First-principles data

According to HSE06-D3(BJ)//r²SCAN+rVV10 with a ωB97M-V cluster correction, the reaction O-AlMeCl* + N2H4 → O-AlCl(NHNH2)* + CH4 (co-reactant's ligand exchange; following O-H* + AlMe2Cl → O-AlMeCl* + CH4; the grafted Al is bonded to one O and one OH of the surface) on α-cristobalite SiO2(101) slab with 4.9 single Si–OH groups per square nanometer of surface (periodic cell with a 1.63 nm² cross section) (remark: not checked against measurements; includes a rearrangement of the surface) has an E(pre-reaction complex) − E(surface) − E(gas-phase reactant) of -1.27 eV.
According to r²SCAN+rVV10, the etch step (*Si)SiCl3 + H2O(g) → *SiH + SiCl3(OH)(g) (H2O breaking the last Si-Si back bond; once the site has reacted with 2 Cl2) on chlorine-passivated Si(100)-2×1 surface with one chlorine atom on each dimer atom (periodic slab with a lateral area of 1.18 nm²) (remark: not checked against measurements; includes the strain of a crowded layer) has an E_ads = E(surface + reactant) − E(surface) − E(reactant) of -0.20 eV.
According to RPBE//r²SCAN+rVV10, the etch step (*N)3Si(NH2) + HF(g) → (*N)2SiF(NH2) + *NH (HF breaking the Si-N back bond) on β-Si3N4(10-10) with 4.5 NH2 and 4.5 NH per nm² (1.32 nm² cell) (remark: not checked against measurements) has an E_ads = E(surface + reactant) − E(surface) − E(reactant) of -0.50 eV, an energy of the product state with respect to the non-interacting reactants of -0.17 eV and a reaction energy at the most favourable site found (product relative to separated reactants) of -0.45 eV.
According to ωB97M-V//r²SCAN+rVV10, the etch step (*Ge)2(*GeH)Ge(SH) + HCl(g) → (*Ge)(*GeH)GeCl(SH) + *GeH (HCl breaking the Ge-Ge back bond) on (2×1)-reconstructed Ge(100) with SH/H-capped dimers (one of each per dimer), every SH on the same side of the row (site Ge coordinated initially by S (2.26 Å) plus Ge (2.45, 2.46, 2.50 Å), 1.28 nm² surface cell) (remark: not checked against measurements) has an E_ads of the reactant prior to reaction (more negative = stronger binding) of -0.23 eV, a reaction energy ΔEr from the isolated reactants to the product of 0.42 eV and a reaction energy relative to the separated reactants, at the most favorable site found of 0.31 eV.